Calculated properties

At the B3LYP-D4/C-PCM with no outer waters level, the monoanion [Mn(HO₂)₃(H₂O)₃]⁻ in water solution (distorted octahedral, sextet, ligand bound by 2 O and 1 OH, protonated at O ×2 and coordinated O; ligand, in any protonation state: peroxide) shows a shortest manganese–ligand oxygen bond distance of 2.081 Å, a longest bond length from Mn to the ligand's O of 2.092 Å, a bond length from Mn to the ligand's OH of 2.405 Å, a shortest Mn–OH2 bond length of 2.271 Å and a longest Mn–water bond distance of 2.322 Å.